Computed values

Be2HgZnTe4 (space group P3m1, #156), antimony atom occupying a tellurium lattice site (next to 1 Be and 3 Zn), 1 in 16
functional: DFT (r2SCAN)
substitution energy: 1.31 eV

Ba3Sn2O7 (space group I4/mmm, #139), bismuth atom occupying a tin lattice site, 1 in 4
functional: DFT (r2SCAN)
substitution energy: 2.93 eV

Hf4NiSn (space group P4/mcc, #124), bismuth atom occupying a tin lattice site, 1 in 4
functional: DFT (PBEsol)
substitution energy: 0.73 eV

ZrSn4S2Se8 (space group P3m1, #156), phosphorus atom occupying a selenium lattice site (site 5 of 8), 1 in 24
functional: PET-OMat-S+D3(BJ) (machine-learned potential)
substitution energy: 1.71 eV

lutetium trifluoride (space group Pm-3m, #221), oxygen atom occupying a fluorine lattice site, 1 in 24
functional: DFT (r2SCAN)
substitution energy: 4.51 eV

beta-digallium triselenide, cobalt atom occupying a gallium lattice site (site 2 of 2), 1 in 12
functional: DFT (r2SCAN)
substitution energy: 1.69 eV

kesterite CZTSe (space group I-4, #82), tellurium atom occupying a copper lattice site (site 1 of 2), 1 in 8
functional: DFT (r2SCAN)
substitution energy: 2.51 eV

AuAlS2 (space group Ibam, #72), cadmium atom occupying an aluminum lattice site, 1 in 8
functional: DFT-LDA
remark: doubtful: it includes the strain energy of another functional's geometry
substitution energy: 2.10 eV

ZrCl2I2 (space group P2/c), Br substituting for Cl, 1 in 12
functional: DFT-LDA
remark: doubtful: it includes the strain energy of another functional's geometry
substitution energy: 0.37 eV

tin ditelluride (space group C2/m, #12), selenium atom occupying a tellurium lattice site, 1 in 16
functional: SevenNet-0 (machine-learned potential)
remark: doubtful: it includes the strain energy of another functional's geometry
substitution energy: -0.16 eV

SrY2Sn9 (space group P4/mmm, #123), hafnium atom occupying an yttrium lattice site, 1 in 4
functional: hybrid DFT (HSE06)
remark: doubtful: it includes the strain energy of another functional's geometry
substitution energy: 2.06 eV

Nb2AlC MAX phase, palladium atom occupying a niobium lattice site, 1 in 16
functional: r²SCAN+SOC
substitution energy: 2.14 eV